Computed values

With harmonic transition-state theory on RPBE//rev-vdW-DF2, we obtain for the reaction Mo((CH3)3CN)2(N(CH3)2)* → Mo((CH3)3CN)(N(CH3)2)* + (CH3)3CN* on Mo/N-terminated β-Mo2N(001) (remark: the program warned about an electronic state; the barrier may be too low, as DFT didn't follow the whole path) a log10 k_fwd (s⁻¹) at 200 °C of 1.7, a log10 k_fwd (s⁻¹) at 300 °C of 3.8, a log10 k_fwd (s⁻¹) at 400 °C of 5.2 and a common logarithm of the rate constant of the back reaction in s⁻¹ per site, at 300 °C and unit coverages of 1.5.
With harmonic transition-state theory on r2SCAN+rVV10//rev-vdW-DF2, we obtain for scission of surface-bound CH2C into surface-bound CH2 and a carbon adatom on the Al/Ni termination of NiAl(110) (remark: the same calculation in rev-vdW-DF2 missed its lab check on barriers) a log10 k_fwd (s⁻¹) at 200 °C of -4.5, a log10 k_fwd (s⁻¹) at 300 °C of -1.4, a log10 k_fwd (s⁻¹) at 400 °C of 0.7 and a common logarithm of the rate constant of the back reaction in s⁻¹ per site, at 300 °C and unit coverages of 4.2.
With harmonic transition-state theory on RPBE//rev-vdW-DF2, we obtain for the surface step CHCHCHCHC* + O* → CHCCHCHC* + OH* on the (110) face of tungsten a log10 of the forward rate constant in s⁻¹ at 200 °C, per site at unit coverages of -2.9, a log10 of the forward rate constant in s⁻¹ at 300 °C, per site at unit coverages of -0.1, a log10 of the forward rate constant in s⁻¹ at 400 °C, per site at unit coverages of 1.9 and a common logarithm of the rate constant of the back reaction in s⁻¹ per site, at 300 °C and unit coverages of 4.0.
With harmonic transition-state theory on RPBE//rev-vdW-DF2, we obtain for the adsorbate reaction SiCl* + H* ⟶ HCl* + Si* on the (211) surface of rhodium (remark: the path may rise further; only an estimate, as no saddle converged; a reactant or product has no intact minimum) a log10 of the forward rate constant in s⁻¹ at 200 °C, per site at unit coverages of -17.5, a log10 of the forward rate constant in s⁻¹ at 300 °C, per site at unit coverages of -11.9 and a log10 of the forward rate constant in s⁻¹ at 400 °C, per site at unit coverages of -8.0.
With harmonic transition-state theory on RPBE//rev-vdW-DF2, we obtain for the Ru(10-11) surface reaction CpH_ads → Cp_ads + H_ads a log10 k_fwd (s⁻¹) at 200 °C of 10.9, a log10 k_fwd (s⁻¹) at 300 °C of 11.4, a log10 k_fwd (s⁻¹) at 400 °C of 11.7, a common logarithm of the rate constant of the back reaction in s⁻¹ per site, at 300 °C and unit coverages of 4.9 and a log10 of the reactive sticking probability at 300 °C of 0.0.
Calculations on the reaction NH2* + O* → NH* + OH* on Ni/Si-terminated NiSi(010) (axes b < a < c) with harmonic transition-state theory on r2SCAN+rVV10//rev-vdW-DF2 (remark: the same calculation in rev-vdW-DF2 missed its lab check on barriers) yield a log10 of the forward rate constant in s⁻¹ at 200 °C, per site at unit coverages of 2.1, a log10 of the forward rate constant in s⁻¹ at 300 °C, per site at unit coverages of 4.0, a log10 of the forward rate constant in s⁻¹ at 400 °C, per site at unit coverages of 5.4 and a common logarithm of the rate constant of the back reaction in s⁻¹ per site, at 300 °C and unit coverages of 4.3.
With harmonic transition-state theory on RPBE//rev-vdW-DF2, we obtain for cyclo[CH(SiH2)CHCHCHCH]* → cyclo[CH(SiH)CHCHCHCH]* + H* on Si-terminated tetragonal MoSi2(112) (remark: the surface itself rearranges; the saddle has no imaginary mode on a rigid slab) a log10 k_fwd (s⁻¹) at 200 °C of 9.5, a log10 k_fwd (s⁻¹) at 300 °C of 10.2, a log10 k_fwd (s⁻¹) at 400 °C of 10.7 and a common logarithm of the rate constant of the back reaction in s⁻¹ per site, at 300 °C and unit coverages of 8.4.
Calculations on Cl atom transfer from adsorbed SiClF to the Si-terminated Mo3Si(110) surface, leaving SiF* with harmonic transition-state theory on rev-vdW-DF2 (remark: this method missed its lab check on barriers) yield a log10 k_fwd (s⁻¹) at 200 °C of 8.1, a log10 k_fwd (s⁻¹) at 300 °C of 8.9, a log10 k_fwd (s⁻¹) at 400 °C of 9.5 and a common logarithm of the rate constant of the back reaction in s⁻¹ per site, at 300 °C and unit coverages of 9.5.